DFT results

r²SCAN+rVV10 gives Zn₉Se₈Cl₂ (P4₂/nmc) a density of 5.00 g/cm³, an energy above competing phases of 7 meV/atom and a cohesive energy of 2.99 eV/atom. DFT (r2SCAN) predicts that HfZrCN (P4/nmm) has a density of 9.98 g/cm³, an energy above competing phases of 7 meV/atom, a cohesive energy of 7.68 eV/atom and a states at Fermi level of 0.17 per eV per atom. r²SCAN+rVV10 predicts that CdAl2S4 (I-42m) has a density of 3.17 g/cm³, an energy above competing phases of 25 meV/atom and a cohesive energy of 4.14 eV/atom. As measured, CdAl2S4 (tetragonal, I-4) has a density of 3.062 g/cm³ (calculated from X-ray lattice parameters). DFT (r2SCAN) gives MnIrGa (P63/mmc) a density of 12.06 g/cm³, an energy above competing phases of 20 meV/atom, a cohesive energy of 4.83 eV/atom and a states at Fermi level of 0.35 per eV per atom. DFT (r2SCAN) predicts that Mn₄Pd₉In₃ (I4/mmm) has a density of 10.00 g/cm³, an energy above competing phases of 45 meV/atom, a cohesive energy of 4.08 eV/atom and a states at Fermi level of 0.31 per eV per atom. DFT (r2SCAN) gives NaSc₇Ta₄WC₉F₆ (Cm) a density of 6.80 g/cm³, an energy above competing phases of 4 meV/atom, a cohesive energy of 6.88 eV/atom and a states at Fermi level of 0.06 per eV per atom. r²SCAN+rVV10 gives W₃Te₃Se₂S (Pnnm) a density of 9.08 g/cm³, an energy above competing phases of 31 meV/atom and a cohesive energy of 4.96 eV/atom. r²SCAN+rVV10 gives Na₇O₃(OH) (P4/nmm) a density of 2.33 g/cm³, an energy above competing phases of 25 meV/atom and a cohesive energy of 3.19 eV/atom. r²SCAN+U gives thortveitite-type Mn₂V₂O₇ a density of 3.84 g/cm³ and an energy above competing phases of -16 meV/atom. As measured, it has a density of 3.79 g/cm³ (thortveitite type, pycnometry). vdW-DF3-opt2 predicts that AsP₆ (P2) has a density of 2.55 g/cm³. DFT (r2SCAN) predicts that CaEr₄Sb₄Te (I4/mmm) has a density of 7.45 g/cm³, an energy above competing phases of 27 meV/atom and a states at Fermi level of 0.08 per eV per atom. DFT (r2SCAN) predicts that Nb5Si2N8 (P-6m2) has a density of 6.23 g/cm³, an energy above competing phases of 71 meV/atom, a cohesive energy of 6.56 eV/atom and a states at Fermi level of 0.22 per eV per atom. DFT (r2SCAN) gives BiAsO₄ (P2₁/m) a density of 6.48 g/cm³, an energy above competing phases of 7 meV/atom and a cohesive energy of 4.17 eV/atom. When BiAsO4 (monoclinic, P21/c) is measured, the density is 7.14 g/cm³ (298 K). DFT (PBEsol) gives RbLaO(CO3) (P-6m2) a density of 4.46 g/cm³ and an energy above competing phases of 62 meV/atom. DFT (r2SCAN) predicts that CaPaSb2 (I41/amd) has a density of 6.68 g/cm³, a cohesive energy of 4.33 eV/atom and a states at Fermi level of 0.20 per eV per atom. r²SCAN+rVV10 gives YBi₇S₁₂ (P2₁/m) a density of 6.58 g/cm³, an energy above competing phases of 15 meV/atom and a cohesive energy of 3.64 eV/atom.